Q: What does MACE-MPA-0 (machine-learned potential) give for MnNi2Cu (Cmmm) (remark: not the ground state)?
A: The shear modulus (Hill average) is 71.30 GPa, the Young's modulus (Hill average) is 184.8 GPa, the Poisson's ratio (Hill average) is 0.296, the longitudinal speed of sound in a polycrystal is 5.472 km/s, the transverse speed of sound in a polycrystal is 2.947 km/s and the elastic Debye temperature is 428.7 K.

Q: What does DFT-PBE give for trigonal Ag-Pd-Au-Sn compound AgPd₆AuSn₄ (P3̄m1) (remark: doubtful)?
A: The density of states within about 0.4 eV of the Fermi level is 0.376 states/eV per atom.

Q: What does DFT-PBE give for tetragonal InCuO (indium copper oxide) (P4₂22)?
A: The computed band gap is 0.00 eV.

Q: What does rev-vdW-DF2 give for InS (P63/mmc)?
A: The lowest optical phonon at the zone centre (negative if imaginary) is 24.27 cm⁻¹.